crystal, space group, case, method, result
monoclinic Ba1 Ga1 H5, P2_1, conduction electrons, r2SCAN + spin-orbit coupling, Seebeck coefficient α for a doping density of 1e+18/cm³ at room temperature -518 μV/K; Seebeck coefficient α for a doping density of 1e+19/cm³ at room temperature -321 μV/K; Seebeck coefficient α for a doping density of 1e+20/cm³ at room temperature -140 μV/K; Seebeck coefficient α for a doping density of 1e+21/cm³ at room temperature -27 μV/K
monoclinic In3 S6 Sb1, P2_1/m, -, r2SCAN+rVV10, percent expansion of the a axis for 1% volume expansion 0.25; percentage b-axis strain at 1% volumetric strain 0.14; percent expansion of the c axis for 1% volume expansion 0.31